First-principles data

| compound | case | method | remark | ΔE_sub of Cu relative to the most stable Cu state there [eV] |
|---|---|---|---|---|
| diffusion of Cu along the coincidence interface between Ir(111) and Ti-terminated TiN(111) | matched at 16:13 surface cells, rotated by 13.9°, TiN strained by 0.8% and 0.8% | RPBE | the same calculation in r2SCAN missed its lab check; an idealized interface | 0.00 |